1. Pt5TaTi4 (No. 123): r2SCAN meta-GGA N(EF) 0.56 per eV per atom
2. L21 Cu2InZr: r2SCAN meta-GGA N(EF) 0.32 per eV per atom
3. Al2Ba3Ge4 (No. 12): r2SCAN meta-GGA N(EF) 0.028 per eV per atom
4. Nd5CuBi3 (P63/mcm): r2SCAN+rVV10 N(EF) 0.85 per eV per atom
5. CuIn5La (No. 123): r2SCAN meta-GGA N(EF) 0.43 per eV per atom
6. Al3Au5Y2 (No. 36): r2SCAN meta-GGA N(EF) 0.41 per eV per atom
7. C2Cs2NaO6 (No. 166): r2SCAN meta-GGA N(EF) 0.74 per eV per atom
8. Cu8Au4Ge (Pmm2): r2SCAN meta-GGA N(EF) 0.31 per eV per atom
9. Ag6AuZn2 (C2/m): r2SCAN meta-GGA N(EF) 0.26 per eV per atom
10. GaIn4Mg (No. 47): r2SCAN meta-GGA N(EF) 0.38 per eV per atom
11. In11Mg9Ni4 (No. 65): r2SCAN meta-GGA N(EF) 0.37 per eV per atom
12. AuInSn (P42/mmc): r2SCAN meta-GGA N(EF) 0.34 per eV per atom
13. Ba3PdPt (C2/m): r2SCAN meta-GGA N(EF) 0.48 per eV per atom
14. In2OSr6 (No. 225): r2SCAN meta-GGA N(EF) 0.70 per eV per atom
15. VCoIrZn (F-43m): r2SCAN meta-GGA N(EF) 0.40 per eV per atom
16. SbSc5 (No. 65): r2SCAN meta-GGA N(EF) 0.94 per eV per atom
17. Mo4NbTi (No. 65): r2SCAN meta-GGA N(EF) 0.54 per eV per atom
18. Ca2Rh4CuSb3 (P-4m2): r2SCAN meta-GGA N(EF) 0.55 per eV per atom
19. Fe2Rh3Si (No. 65): r2SCAN meta-GGA N(EF) 0.48 per eV per atom
20. ScCu3Si2 (Immm): r2SCAN meta-GGA N(EF) 0.28 per eV per atom
21. CaYZnIn (P4mm): r2SCAN meta-GGA N(EF) 0.42 per eV per atom
22. CaGaLaRh (No. 38): r2SCAN meta-GGA N(EF) 0.67 per eV per atom
23. CaRhSr (No. 51): r2SCAN meta-GGA N(EF) 0.49 per eV per atom
24. ordered Ba0.5Ca0.5Ni2Si (No. 187): r2SCAN meta-GGA N(EF) 0.65 per eV per atom
25. Al8Fe4Sc (No. 139): r2SCAN meta-GGA N(EF) 0.45 per eV per atom
26. Mn2NPd (No. 166): r2SCAN meta-GGA N(EF) 0.28 per eV per atom
27. AgFe4Nb (No. 216): r2SCAN meta-GGA N(EF) 0.99 per eV per atom
28. AuCu3-type ThSn3 (Pm-3m): r2SCAN meta-GGA N(EF) 0.69 per eV per atom
29. Co2Sc3Zr (No. 26): r2SCAN meta-GGA N(EF) 0.92 per eV per atom
30. GeRh3Zr2 (No. 194): r2SCAN meta-GGA N(EF) 0.60 per eV per atom
31. Ag2CuSbSe4 (No. 121): r2SCAN+rVV10 N(EF) 0.12 per eV per atom
32. Ag2Sn4Sr3 (No. 12): r2SCAN meta-GGA N(EF) 0.39 per eV per atom